First-principles data

## MgZn2Te3 (space group Cc)
DFT-HSE06 results
calculated min. direct gap: 2.472 eV

## BaSnS3 (space group Pnma)
PET-MAD-S 1.6 (machine-learned potential) results
formation energy per atom: -1.38 eV atom⁻¹

## Rh2Pt7 (space group P-31m), nickel incorporated on the platinum sublattice (Ni_Pt) (next to 6 Pt and 6 Rh), sublattice concentration 1/21
AM05 results
spin polarisation near the Fermi level: -2.94 %
maximum local spin moment: 0.688 Bohr magnetons

## Nb3Au2, (110)-oriented film, ca. 10 Å thick
DFT-HSE06 results
density of electronic states g(E) within roughly 0.2 eV on either side of the Fermi level: 0.532 states/eV per atom

## D019 MoCo3 (space group P63/mmc), Rh substituting for Mo, 1 in 6
DFT-PBEsol results
ΔE_sub: 1.16 eV

## Hf2MnIr (space group P4/mmm), (110) surface, 4.5 Å film
DFT-r2SCAN results
nearest-neighbor distance averaged over all atoms: 2.669 angstrom
slab thickness d between the centres of the outermost atoms: 2.487 angstrom
shortest nearest-neighbor distance: 2.664 angstrom

## K2ZnO2 (space group Ibam), neutral lithium interstitial (Li_i), 30-atom cell, μi = μi(pure element)
r2SCAN+D4 results
E_f: 1.55 eV

## Cd4HgO5 (space group I4/m)
N12 results
density of electronic states g(E) within roughly 0.2 eV on either side of the Fermi level: 0.170 states/eV per atom

## FePd2Au (space group P4/mmm), neutral iron vacancy (V_Fe), 32-atom cell, μi = μi(pure element)
DFT-r2SCAN results
remark: doubtful: it includes the strain energy of another functional's geometry
E_f: 1.18 eV

## Sc6As2SeS3 (space group C2)
AM05 results
remark: doubtful: it includes the strain energy of another functional's geometry
enthalpy of mixing ΔH_mix from the Immm end members Sc3AsSe2 and Sc3AsS2: 1.255 meV/atom

## Pb6Sn6S8TeSe3 (space group Cm)
MS-B86bl results
remark: doubtful: it includes the strain energy of another functional's geometry
enthalpy of mixing ΔH_mix from the P3m1 end members Pb3Sn3S4Se2 and Pb3Sn3S4Te2: 3.641 meV/atom

## NaLiPb2S3 (space group Cm)
LAK results
remark: doubtful: it includes the strain energy of another functional's geometry
formation energy per atom: -1.03 eV atom⁻¹

## (11-20)-oriented FeCo3 surface (space group R-3m), 3.7 Å thick film
PBEsol+SOC results
total magnetic moment per atom: 2.03 μ_B/atom

## B2 VRu (space group Pm-3m), Re substituting for V, 1 in 16
DFT-r2SCAN results
ΔE_sub: 0.95 eV

## In3AsS3 (space group Cm), (010) surface, 6.1 Å film
rMS-RPBEl results
ionisation energy: 5.53 eV

## Ba5Ca (space group P-62m)
DFT-r2SCAN results
formation energy per atom: 0.04 eV atom⁻¹

## VMo2S4 (space group P-1), tungsten incorporated on the molybdenum sublattice (W_Mo), sublattice concentration 1/8
EV93 results
net spin magnetic moment per cell: 0.033 Bohr magnetons

## (1 0 0)-oriented Nb2RhCo2 surface (space group P4/mbm), 6.7 Å thick film
DFT-PBEsol results
remark: doubtful
density of electronic states g(E) within roughly 0.2 eV on either side of the Fermi level: 1.132 states/eV per atom

## MgHf3Pd12 (space group P4/mmm), neutral Mg-on-Hf antisite (site 2 of 2), 32-atom cell, from the pure elements
DFT-r2SCAN results
E_f: 1.87 eV

## La2RuZn3 (space group R-3m), neutral Ru vacancy, 24-atom cell
DFT-PBEsol results
density of electronic states g(E) within roughly 0.4 eV on either side of the Fermi level: 0.768 states/eV per atom

## NiTa2Se6 (space group C2/m)
BEEF-vdW results
calculated VBM–CBM gap: 0.00 eV

## Pd9AuSn2 (space group P4/mmm), neutral tin vacancy (V_Sn), supercell of 24 atoms
LAK results
density of electronic states g(E) within roughly 0.4 eV on either side of the Fermi level: 0.833 states/eV per atom

## Hf3CuGa3 (space group C2/m)
r2SCAN+SOC results
density of electronic states g(E) within roughly 0.4 eV on either side of the Fermi level: 0.528 states/eV per atom

## Ni7Sn (space group P-6m2), Pt substituting for Ni (site 1 of 3), 1 in 21
DFT-r2SCAN results
a: 5.111 angstrom
lattice parameter c: 4.179 angstrom
average of the 12 shortest interatomic distances from the doping site: 2.594 angstrom
atomic volume change ΔΩ/Ω0: 1.699 %